K2RbH2F in I4/mmm, no. 139 (+1.5% isotropic strain within the (001) plane) was studied in DFT (LDA), where its computed direct gap E_g,dir equals 3.408 eV.
Within optB86b-vdW, Zr2Y in R-3m, no. 166 is found to have a near-Fermi-level density of states (DOS, window half-width ≈ 0.2 eV) of 1.382 states/eV per atom and an average v_F of 2.706 10⁵ m/s.
AgZr6P2 in P-62m, no. 189 was studied in rMS-RPBEl (remark: doubtful: it includes the strain energy of another functional's geometry), where its ΔE_f equals -0.67 eV/atom.
Within DFT-r2SCAN, ZrHfPb2O6 in R3, no. 146 is found to have a unit-cell edge length a of 5.524 Å, a density ρ of 7.425 g/cm^3 and an average nearest-neighbor distance ⟨d_NN⟩ of 2.124 Å.
Within DFT (LDA), ZrSiC2 in P63mc, no. 186 is found to have a computed VBM–CBM gap of 0.63 eV.
Within DFT-PBEsol, LiNbIrGa in F-43m is found to have a bulk modulus B_0 of 186 GPa.
Cd3SnSe4 in I-42m (-2% uniaxial strain along [100]) was studied in DFT-PBEsol (remark: without LO-TO splitting), where its maximum zone-center phonon frequency (no LO-TO splitting) equals 177 cm^-1.
Ga6Ir2CeLa in Amm2, no. 38 (-1% isotropic strain within the (001) plane) was studied in DFT-r2SCAN, where its lowest ω_opt(Γ) (< 0 if imaginary) equals 52.90 cm^-1.